First-principles data

LDA predicts that CuBaAs2 (Cmcm, No. 63) (-0.5% biaxial strain in the (001) plane) has a DOS near E_F (about ±0.2 eV) of 0.342 states/eV per atom.

r2SCAN predicts that Al5Ag (Pmmm, No. 47) has a DOS near E_F (about ±0.2 eV) of 0.356 states/eV per atom.

r2SCAN gives Zn2PdAg (P4/mmm, No. 123) a DOS near E_F (about ±0.2 eV) of 0.313 states/eV per atom, a ħω_p (directional average) of 8.281 eV, an ω_p (basal plane) of 8.478 eV, an unscreened plasma frequency along c of 7.874 eV, a ⟨ρλ⟩ (orientational average) of 8.076 10⁻¹⁶ Ω m² and a ρ_0λ within the basal plane of 7.904 10⁻¹⁶ Ω m².

HSE12s predicts that Ti6N (P-31m, No. 162) has a DOS near E_F (about ±0.2 eV) of 0.476 states/eV per atom.

r2SCAN-L predicts that AlTi4N2S (P-6m2, No. 187) has a DOS near E_F (about ±0.2 eV) of 0.519 states/eV per atom.

LDA gives PbMn5 (Cmmm, No. 65) a DOS near E_F (about ±0.2 eV) of 1.035 states/eV per atom, a near-E_F spin polarization of -4.50 % and a max. atomic spin moment m_s of 3.037 Bohr magnetons.

AM05 predicts that Nb4CN (I-4m2, No. 119) has a DOS near E_F (about ±0.2 eV) of 0.764 states/eV per atom.

r2SCAN gives Al2Li (Fm-3m, No. 225) a DOS near E_F (about ±0.2 eV) of 0.340 states/eV per atom and an average Fermi velocity of 11.79 10⁵ m/s.

r2SCAN+SOC gives YNa2Ba (P4/mmm, No. 123) a DOS near E_F (about ±0.2 eV) of 1.445 states/eV per atom.

LDA (VWN) predicts that WTiGe (P-62m, No. 189) has a DOS near E_F (about ±0.2 eV) of 0.865 states/eV per atom.

HSE06 predicts that InSnAu2Sb (P3m1, No. 156) (remark: doubtful: it relaxed to a cell whose proportions differ from the given one's by over 8%) has a DOS near E_F (about ±0.2 eV) of 0.323 states/eV per atom.

vdW-DF-cx gives Sn2Si3 (Cm, No. 8) (remark: doubtful) a DOS near E_F (about ±0.2 eV) of 0.053 states/eV per atom.

WC predicts that Sr2RuBO6 (Fm-3m) (remark: not the ground state) has a DOS near E_F (about ±0.2 eV) of 0.468 states/eV per atom, a near-E_F spin polarization of -6.38 % and a max. atomic spin moment m_s of 0.704 Bohr magnetons.

r2SCAN+SOC predicts that Zr2CN (Pmma, No. 51) has a DOS near E_F (about ±0.2 eV) of 0.368 states/eV per atom.

BEEF-vdW gives SrCaIr4Ge4 (Cmmm) (+1.5% biaxial strain in the (001) plane) a DOS near E_F (about ±0.2 eV) of 0.281 states/eV per atom, a strain energy per atom of 5.270 meV per atom and a direction-averaged in-plane stress σ_ip (positive for tension) of 2.996 GPa.

HSE12s gives CuIrLi4 (I422, No. 97) a DOS near E_F (about ±0.2 eV) of 0.191 states/eV per atom.

LDA predicts that ZnAuYLa (F-43m, No. 216) has a DOS near E_F (about ±0.2 eV) of 0.887 states/eV per atom and an average Fermi velocity of 3.838 10⁵ m/s.

HSE06 predicts that Nd3SiN (Pm-3m, No. 221) (remark: doubtful: the cell isn't fully relaxed) has a DOS near E_F (about ±0.2 eV) of 0.549 states/eV per atom, a near-E_F spin polarization of 28.23 % and a max. atomic spin moment m_s of 3.076 Bohr magnetons.

optB86b-vdW predicts that Ge2Si7C (R3m, No. 160) has a DOS near E_F (about ±0.2 eV) of 0.075 states/eV per atom.

PBEsol predicts that MnWV4 (F-43m) has a DOS near E_F (about ±0.2 eV) of 0.902 states/eV per atom, a near-E_F spin polarization of 57.94 %, a Hill shear modulus of 77.80 GPa, an E_Hill of 206.8 GPa, an elastic tensor component C11 of 307.0 GPa and an elastic tensor component C12 of 148.5 GPa.

LDA gives selenium (C2/m, No. 12) (at 3 GPa) a DOS near E_F (about ±0.2 eV) of 0.585 states/eV per atom and an average Fermi velocity of 6.293 10⁵ m/s.

LDA gives SnIrCa (P4/nmm, No. 129) a DOS near E_F (about ±0.2 eV) of 0.497 states/eV per atom.

LDA predicts that Zr2S2SeTe (P3m1, No. 156) (+1.5% biaxial strain in the (0001) plane, other dimensions held) has a DOS near E_F (about ±0.2 eV) of 0.259 states/eV per atom, a strain energy per atom of 4.668 meV per atom and a direction-averaged in-plane stress σ_ip (positive for tension) of 2.075 GPa.

LDA (VWN) gives CuIn5 (P-3m1, No. 164) a DOS near E_F (about ±0.2 eV) of 0.438 states/eV per atom.

HSE06 gives MgAlIn2 (I-4m2) (-3% biaxial strain in the (001) plane) a DOS near E_F (about ±0.2 eV) of 0.350 states/eV per atom, an average Fermi velocity of 13.90 10⁵ m/s and a direction-averaged in-plane stress σ_ip (positive for tension) of -2.869 GPa.

PBEsol+U+SOC predicts that RuLaAsO (P4/nmm, No. 129) has a DOS near E_F (about ±0.2 eV) of 0.269 states/eV per atom.

MS2 gives ZrZnGa2 (P4/mmm) (at 1.5 GPa) a DOS near E_F (about ±0.2 eV) of 0.238 states/eV per atom and an average Fermi velocity of 9.253 10⁵ m/s.

r2SCAN gives Ga2Cr5Hf (P-4m2, No. 115) a DOS near E_F (about ±0.2 eV) of 0.761 states/eV per atom.

r2SCAN gives ScTi3 (Cmcm) a DOS near E_F (about ±0.2 eV) of 0.823 states/eV per atom.

TPSS gives Al4NiCuIr2 (C222, No. 21) a DOS near E_F (about ±0.2 eV) of 0.345 states/eV per atom.

PBEsol gives NbVB8 (C2/m) (at 12 GPa) a DOS near E_F (about ±0.2 eV) of 0.286 states/eV per atom.

HISS gives MgAgCu2 (P4/mmm) (on the lattice of MgRhCu2) a DOS near E_F (about ±0.2 eV) of 0.216 states/eV per atom and an average Fermi velocity of 13.32 10⁵ m/s.